Formula, Space group, System, Method, Remark, Result
tetragonal manganomanganic oxide, I4_1/amd, "neutral H_i defect, 28-atom supercell", DFT-PBEsol, "doubtful: the moment doesn't fit the electron count, so bands are partly filled on this k-mesh", net spin moment of the cell 12.7 μB; largest spin moment on one atom 3.515 μB
monoclinic Ga3InSe4, P2_1/m, "neutral V_Ga defect (site 2 of 3), 32-atom supercell", r2SCAN+D3(BJ)-ATM, "doubtful: the moment doesn't fit the electron count, so bands are partly filled on this k-mesh", net spin moment of the cell 0.656 μB; largest spin moment on one atom 0.100 μB
W4Se5Te3, P3m1, "I substituting for Te (site 2 of 3), 1 in 9", PBE+D3(BJ), doubtful, net spin moment of the cell 0.241 μB; largest spin moment on one atom 0.040 μB
tetragonal manganese thiochromite, I4_1/amd, "Zn_Mn defect, 1 in every 4 substituted", DFT (LDA), "doubtful: the moment doesn't fit the electron count, so bands are partly filled on this k-mesh", net spin moment of the cell 36.57 μB; largest spin moment on one atom 3.766 μB
rhombohedral aluminum(III) oxide, R-3, "Cd_Al defect (site 2 of 3), 1 in every 16 substituted", DFT-PBE, -, net spin moment of the cell 0.999 μB; largest spin moment on one atom 0.103 μB
tetragonal Al3BN4, P-42m, "neutral Li_i defect, +2.4% biaxial strain in the (001) plane, 32-atom supercell", DFT-r2SCAN, -, net spin moment of the cell 1 μB; largest spin moment on one atom 0.185 μB
orthorhombic GeSi11, Pmm2, "neutral V_Si defect (site 3 of 7), 24-atom supercell", DFT-HSE06, doubtful, net spin moment of the cell 0.500 μB; largest spin moment on one atom 0.044 μB
Hf4S5ClSe2, P3m1, middle pair, PBE+D3(BJ), "doubtful: the moment doesn't fit the electron count, so bands are partly filled on this k-mesh", net spin moment of the cell 0.666 μB; largest spin moment on one atom 0.040 μB
cristobalite-type boron orthophosphate, -, "neutral V_P defect, 48-atom supercell", DFT-r2SCAN, "doubtful: the run may have ended in a false, metastable or unconverged electronic or spin state", net spin moment of the cell 1 μB; largest spin moment on one atom 0.141 μB
rhombohedral Zn2PI, R3m, "Si_P defect, 1 in every 7 substituted", PBEsol+D3, "doubtful: the moment doesn't fit the electron count, so bands are partly filled on this k-mesh", net spin moment of the cell 0.533 μB; largest spin moment on one atom 0.124 μB
monoclinic ditantalum pentoxide, C2/m, "Sn_Ta defect, with 12.5% tin", DFT-r2SCAN, -, net spin moment of the cell 1 μB; largest spin moment on one atom 0.466 μB
monoclinic Ga2InSb3, Cm, "neutral V_Ga defect, 30-atom supercell", SCAN, "doubtful: the moment doesn't fit the electron count, so bands are partly filled on this k-mesh", net spin moment of the cell 0.750 μB; largest spin moment on one atom 0.073 μB
GeSb2SeTe3, -, "Bi_Te defect (next to 3 Ge) in a sheet, 1 in every 12 substituted", DFT (LDA), doubtful, net spin moment of the cell 0.026 μB; largest spin moment on one atom 0.002 μB
monoclinic Ta2LuYO8, P2, "Ti_Ta defect (site 2 of 2), 1 in every 4 substituted", DFT-PBE, -, net spin moment of the cell 0.970 μB; largest spin moment on one atom 0.117 μB
orthorhombic SnGe2SiO8, Cmm2, "Bi_Ge defect (site 1 of 2), 1 in every 4 substituted", WC, doubtful, net spin moment of the cell 0.004 μB; largest spin moment on one atom 0.001 μB
In2SeS, P-3m1, "neutral In-on-S antisite, under -1.5% of biaxial strain in the (0001) plane, 32-atom cell", PBE+D3(BJ), doubtful, net spin moment of the cell 0.121 μB; largest spin moment on one atom 0.015 μB
monoclinic Al3B5N8, Cm, "neutral V_B defect (site 4 of 5), 32-atom supercell", DFT-PBEsol, -, net spin moment of the cell 1.063 μB; largest spin moment on one atom 0.190 μB
tetragonal lanthanum orthovanadate, I4_1/amd, "Sn_V defect, 1 in every 6 substituted", r2SCAN+rVV10, doubtful, net spin moment of the cell 0.958 μB
hexagonal W2S3Se, P-6m2, "neutral V_W defect (site 3 of 3), 36-atom supercell", r2SCAN+rVV10, "doubtful: the moment doesn't fit the electron count, so bands are partly filled on this k-mesh", net spin moment of the cell 0.724 μB; largest spin moment on one atom 0.094 μB
trigonal TiZrS2Se2, P3m1, "As_Se defect (next to 3 Ti), with 12.5% arsenic", PBE0, doubtful, net spin moment of the cell 0.500 μB; largest spin moment on one atom 0.037 μB
rocksalt rubidium bromide, Fm-3m, "neutral H_i defect, 32-atom supercell", DFT-PBE, -, net spin moment of the cell 1 μB; largest spin moment on one atom 0.711 μB
trigonal InCu2AlO4, P-3m1, "neutral V_Cu defect, 32-atom supercell", DFT-r2SCAN, -, net spin moment of the cell 1 μB; largest spin moment on one atom 0.155 μB
AuBr, Fddd, "S substituting for Br, under +2% of biaxial strain in the (110) plane, 1 in 16", PBE+D3(BJ), -, net spin moment of the cell 1 μB; largest spin moment on one atom 0.675 μB
trigonal Zn5CdO6, P3m1, "P_O defect (site 4 of 6), with 16.7% phosphorus", DFT (LDA), doubtful, net spin moment of the cell 0.133 μB; largest spin moment on one atom 0.046 μB